Simulation summary

H on S's site in free-standing monolayer GaS was studied in HSE06 (remark: such sites, shapes and spins missed their lab check), where its M_tot (spin only, q = +1) equals 0.0 μB, its d_min(H–Ga) in charge state +1 equals 1.85 Å, its atomic charge of H by Bader partitioning, total charge +1 equals -0.47 e, its M_tot (spin only, q = 0) equals 1 μB, its d_min(H–Ga) in charge state 0 equals 1.67 Å and its atomic charge of H by Bader partitioning, total charge 0 equals -0.44 e.

Within HSE06, substitutional Al on an Ga site with added F near the amorphous Al2O3/amorphous InGaZnO4 interface (2.2 Å into the a-InGaZnO4 from interface 1) (remark: one site in one model) is found to have a net spin magnetic moment in charge state 0 of 1 μB and a maximum on-site spin moment from Hirshfeld partitioning, on O, charge state 0 of 0.68 μB.

A Si dangling bond (backed by three Si, a centre of the Pb family) near the interface of SiO2 on Si(001) (model 2) (1.1 Å into the Si from interface 1) was studied in HSE06 (remark: one site in one model), where its net spin magnetic moment in charge state -1 equals 0.00 μB, its d(Si–Si), shortest bond of the Si atom, q = -1 equals 2.35 Å and its partial charge of the silicon atom from intrinsic atomic orbitals, charge state -1 equals -0.37 e.

Within HSE06, V_O–H complex near the a-Al2O3/a-InGaZn4O7 interface (6.4 Å into the a-InGaZn4O7 from interface 1) (remark: one site in one model; the passivant doesn't stay bonded at the defect) is found to have a net spin magnetic moment in charge state +1 of 0.00 μB, a minimum bond length at the H atom (H–O bond), charge state +1 of 0.987 Å and a partial charge of the hydrogen atom from intrinsic atomic orbitals, charge state +1 of 0.37 e.

Within HSE06, nitrogen vacancy (V_N) in the vicinity of the Si4O5N2/Si(001) interface (Si side of interface 1, 0.6 Å in, site bound to 3 Si) (remark: one site in one model; the carrier is trapped on other atoms nearby) is found to have a net spin magnetic moment in charge state 0 of 1 μB, a shortest Si–Si internuclear distance across the vacancy with defect charge q = 0 of 2.35 Å and a maximum on-site spin moment from Hirshfeld partitioning, on Si, charge state 0 of 0.36 μB.

a normal Si-Si linkage near the interface of Si-lattice-matched strained Si0.5Ge0.5(001) with SiO2 (1.6 Å into the Si0.5Ge0.5 from interface 1, at a site bonded to 1 Ge + 1 O + 2 Si) was studied in HSE06 (remark: one site in one model), where its net spin magnetic moment in charge state +1 equals 1 μB, its shortest Si–Si internuclear distance across the vacancy with defect charge q = +1 equals 2.69 Å and its maximum on-site spin moment from Hirshfeld partitioning, on Si, charge state +1 equals 0.39 μB.

Within HSE06, a Si dangling bond (backed by two Si and one O) with added Cl near the interface of La-doped HfO2/SiO2 on Si(001) (0.4 Å deep in Si, interface 4, bottom Si(001)/SiO2 interface) (remark: one site in one model) is found to have a net spin magnetic moment in charge state 0 of 0.00 μB, a minimum bond length at the Cl atom (Cl–Si bond), charge state 0 of 2.045 Å and a partial charge of the chlorine atom from intrinsic atomic orbitals, charge state 0 of -0.28 e.

Within HSE06, a Si dangling bond (backed by two O and one Si) with added H near the interface of SiO2 on Si0.75Ge0.25(110) strained to Si (1.4 Å into the a-SiO2 from interface 1) (remark: one site in one model) is found to have a net spin magnetic moment in charge state 0 of 0.00 μB.

Within HSE06, V_O defect in the interface region of a-Al2O3 on a-SiO2 (2.6 Å deep in the a-Al2O3 layer measured from interface 1, bonded to 3 Al) (remark: one site in one model) is found to have a net spin magnetic moment in charge state +2 of 0.00 μB and a shortest Al–Al internuclear distance across the vacancy with defect charge q = +2 of 3.19 Å.

Within HSE06, Fe_Mo defect in a free-standing 2H-MoSe2 monolayer (remark: may be a broken-symmetry spin state; such sites, shapes and spins missed their lab check) is found to have a M_tot (spin only, q = +2) of 0.0 μB, a M_tot (spin only, q = +1) of 1 μB, a M_tot (spin only, q = 0) of 2 μB and a M_tot (spin only, q = -1) of 3 μB.

Within HSE06+D3(BJ), an O vacancy in the near-interface region of amorphous HfO2 on a single WS2 layer (1.1 Å deep in the a-HfO2 layer measured from interface 1, bonded to 2 Hf) (remark: one site in one model) is found to have a net spin magnetic moment in charge state +1 of 1 μB, a shortest Hf–Hf internuclear distance across the vacancy with defect charge q = +1 of 3.22 Å and a maximum on-site spin moment from Hirshfeld partitioning, on Hf, charge state +1 of 0.37 μB.

Within HSE06, interstitial H near the interface of Hf0.5Zr0.5O2/SiO2 on Si(001) (0.3 Å into the amorphous SiO2 from interface 4, the lower (001) face of Si against SiO2, bonded to 1 O at charge +1, bonded to 1 Si at charge -1) (remark: one site in one model) is found to have a net spin magnetic moment in charge state +1 of 0.00 μB, a minimum bond length at the H atom (H–O bond), charge state +1 of 0.969 Å and a partial charge of the hydrogen atom from intrinsic atomic orbitals, charge state +1 of 0.39 e.